Computed values

crystal	symmetry	case	functional	remark	result
clean Mo(110) surface	-	surface Mo atom (bonded to 10 Mo, and to F of the adsorbate; 0.1 Å above the adsorbate-free surface's top heavy atom; one of 3 alike) beside intact adsorbed SiF4, θ = 0.89 nm⁻²	r2SCAN ΔSCF on r2SCAN+rVV10 geometries	its lab check passed, but had no case like this; at best metastable, as a reacted form is lower	core-level Mo 3d5/2 binding energy (from the Fermi level, calibrated to one measured line) 227.91 eV; core-level Mo 3d5/2 binding-energy shift (relative to the substrate's own line) 0.02 eV; initial-state part of the Mo 3d5/2 shift (relative to the substrate's own line) 0.15 eV; final-state (screening) part of the Mo 3d5/2 shift (relative to the substrate's own line) -0.13 eV
alpha-Ga2O3	R-3c, No. 167	Sn on the Ga site, 1×10²⁰ cm⁻³ of defects in the +1 charge state, neglecting phonon-carrier scattering	HSE06 (partly with r2SCAN force constants) + T-matrix and Boltzmann transport	the same calculation in r2SCAN missed its lab check on dopants that give free carriers; the defect's scattering is probably a little low	mean phonon-defect scattering rate (1.5 THz) 0.28 ns⁻¹; mean phonon-defect scattering rate (2 THz) 1.0 ns⁻¹; mean phonon-defect scattering rate (3 THz) 8.8 ns⁻¹; mean phonon-defect scattering rate (4 THz) 35 ns⁻¹; mean phonon-defect scattering rate (6 THz) 24 ns⁻¹; mean phonon-defect scattering rate (8 THz) 59 ns⁻¹